Calculated properties

## Cs2 Li2 O4 Sn1 in C2/m, #12
r2SCAN results
hole mass (harmonic mean over directions): 1.874 m_e

## Ga1 In2 Rh2 Ru1 in I4/mmm, #139
HSE06 results
calculated band gap: 0.00 eV

## Ge1 In2 S6 Si1 in Cm, #8
HSE06+D3(BJ) results
hole mass (harmonic mean over directions): 0.794 m_e
shear modulus (Hill average): 18.80 GPa
Young's modulus (Hill average): 48.58 GPa
highest zone-centre vibration of the computed cell: 581.2 cm⁻¹
energy of mixing from InGeS3 and InSiS3 in the C2/m structure: 2.407 meV/atom
Poisson's ratio (Hill average): 0.292

## Heusler LiPd₂Si
HISS results
density of states within about 0.2 eV of the Fermi level: 0.312 states/eV per atom
mean Fermi velocity: 10.20 10⁵ m/s